First-principles data

We ran DFT (PBEsol) on a thin (10-10)-oriented layer of ScRuIn (about 11 Å thick (on the ordered crystal's own axes)) and found that its work function is 4.28 eV.

We ran DFT (PBEsol) on a thin (010)-oriented layer of TiPt2 (about 8 Å thick, with Ag for the outermost Pt) and found that its work function is 4.26 eV.

We ran hybrid DFT (HSE06) on a 2D form of orthorhombic WSnS4 [Pmmn, orthorhombic] (3 layers) and found that its work function is 6.17 eV.

We ran DFT-LDA on a monoclinic Zr2Nb2C3(001) slab [C2/m, monoclinic] (5.3 Å film) and found that its work function is 3.31 eV.

We ran DFT (r2SCAN) on a tetragonal Pt8Pd(110) slab [I4/mmm, tetragonal] (5.9 Å film) and found that its work function is 5.70 eV.

When an orthorhombic Y2NiGe6(010) slab [Amm2, orthorhombic] (4.0 Å film) is calculated with r2SCAN+SOC, the work function is 4.53 eV.

We ran hybrid DFT (HSE06) on a thin (010)-oriented layer of TaW2Mo (about 11 Å thick (on the ordered crystal's own axes)) and found that its work function is 4.81 eV.

When the (001) surface of TaNb2 [I4/mmm] (19.7 Å film) is calculated with r2SCAN+SOC, the work function is 3.62 eV.

When the (10-10) surface of Sc3Pt2Sn3 [P-62m] (19.3 Å film) is calculated with SOGGA, the work function is 3.84 eV.

We ran HSE12s on a thin (001)-oriented layer of Sc3GeS2 (about 11 Å thick ({110} on the underlying cubic axes), with Ga for the outermost Sc) and found that its work function is 4.89 eV.

When an orthorhombic SrPtCuAl5(010) slab [Imm2, orthorhombic] (10.9 Å film) is calculated with DFT (r2SCAN), the work function is 3.94 eV.

Experimentally, Nb (bcc, Im-3m) has a work function of 4.02 eV (single crystal, (001) face). When an orthorhombic Nb(001) slab [Cccm, orthorhombic] (4.8 Å film) is calculated with hybrid DFT (HSE06), the work function is 4.48 eV.

When a thin (010)-oriented layer of NbW (about 11 Å thick ({100} on the underlying cubic axes), with Ta for the outermost W) is calculated with DFT (PBEsol), the work function is 3.99 eV.

When the (100) surface of PuOCl [P4/nmm] (3.9 Å film) is calculated with DFT (PBEsol) (remark: doubtful), the work function is 4.06 eV.

When a trigonal Mg2Ti4CN(11-20) slab [P-3m1, trigonal] (7.6 Å film) is calculated with DFT-LDA, the work function is 3.36 eV.

We ran HISS on a tetragonal NbRuCu(110) slab [I4mm, tetragonal] (4.6 Å film) and found that its work function is 4.68 eV.